DFT results

crystal & case & functional & remark & In 3d BE shift vs. mean In BE of the defect-free film [eV] \\
\hline
amorphous InGaZnO$_4$ cooled from the melt at 3 K/ps & In atom (with a share of the trapped electrons; neighbours O at 2.11, 2.21 and 2.39 Å; nearest metal Ga at 2.97 Å; 1.5 Å from the defect) at an O vacancy (charge 0; the missing O was bonded to 1 In, 1 Ga and 2 Zn; nearest metals In at 1.5 Å, Ga at 1.8 Å, Zn at 2.2 Å, Zn at 2.7 Å and Ga at 3.5 Å) & r2SCAN ΔSCF & not checked against measurements; a learned potential made the glass; includes a lasting rearrangement of the glass & -0.29 \\